Calculated properties

compound  symmetry  case  lab value  theory  remark  result
LaPdGeO  P4/nmm  -  -  r2SCAN  -  ΔEf -1.61 eV per atom
Fe₃Al  #225  -  -  PBEsol+DMFT  -  long-time d-shell moment in the paramagnet (maximum over sites) 2.298 Bohr magnetons; highest instantaneous on-site magnetic moment of the d electrons 2.599 Bohr magnetons
PtAuBi3  P21/m  -  -  r2SCAN  -  ΔEf -0.11 eV per atom
Hf3VN4  P-6m2  -  -  MACE-MPA-0 (machine-learned potential)  -  volume 11.0 A^3/atom
Ag₃Cu₂  #12  -  -  vdW-DF-cx  -  density of states within about 0.4 eV of the Fermi energy 0.271 states/eV per atom
MoS₂  #166  -  -  r²SCAN+rVV10  -  minimum optical phonon frequency ω_min at the Γ point (imaginary modes negative) 207.6 cm⁻¹
InPt2Si2  C2/m  -  -  PET-OMAD-S (machine-learned potential)  -  ΔEf -0.51 eV per atom
CsNO2  C2  -  -  HSE06  -  volume 25.5 A^3/atom
SrMg₂H₆  #162  -0.75% (112̄0) biaxial strain  -  vdW-DF-C09  -  calculated energy band gap 2.99 eV
Y₄AsS₃  #139  -  -  PBEsol  without LO-TO splitting  highest-frequency Γ mode without LO–TO splitting 290 cm⁻¹
BaZrO₃  #140  +3% [110]/[001] shear strain  -  r2SCAN  -  strain-induced change in total energy 3.709 meV atom⁻¹; shear stress 2.679 GPa
ordered GaAs₀.₅Sb₀.₅  #156  +1.2% strain applied along the [112̄0] axis  unstrained GaAs0.5Sb0.5 (alloy, F-43m): band gap 0.81 eV  HISS  -  calculated energy band gap 0.46 eV
Zr₆In₂N  #225  -  -  PBEsol  -  volume 19.7 A^3/atom
ordered CdSe₀.₅Te₀.₅  #129  -  -  LDA  -  ΔEf -0.33 eV per atom
CsCl-type CoGa  -  +2% (111) biaxial strain  -  PBEsol  -  density of states within about 0.2 eV of the Fermi energy 0.735 states/eV per atom; average Fermi velocity 2.590 10⁵ m/s; strain-induced change in total energy 11.34 meV atom⁻¹; mean biaxial stress (tension positive) 7.617 GPa
Cs₂CdS₂  #72  -  -  r2SCAN  -  length of lattice vector a 7.430 Å; lattice constant b 14.04 Å; c 6.766 Å; volumetric mass density 4.164 g/cm^3; average nearest-neighbor distance 2.973 Å; min. Cs–1NN distance 3.554 Å